First-principles data

With r2SCAN+rVV10, we obtain for N-adsorbed Cu(111) (θ = 18.2 N/nm², initially adsorbate-free surface) (0.66 nm² surface cell) (remark: a rebuilt layer, which a real surface needn't reach; from a provisional projection) an average N-Cu ICOHP for added N bonded to 5 Cu (at least one of them more than 0.6 Å above the N) of -2.78 eV and a mean ICOBI bond order of N–Cu bonds for an added N atom bound to 5 Cu with at least one of them over 0.6 Å higher than itself of 0.35.